β-Si3N4(0001) functionalized with NH2 at 6.0/nm² and NH at 6.0/nm², band of the antisymmetric N-H stretch of weakly hydrogen-bonded NH2 bonded to Si (9 modes per cell), computational cell 1.5 nm² in area by r2SCAN+rVV10 (remark: not checked against measurements) => out-of-plane IR intensity per cell 34 km/mol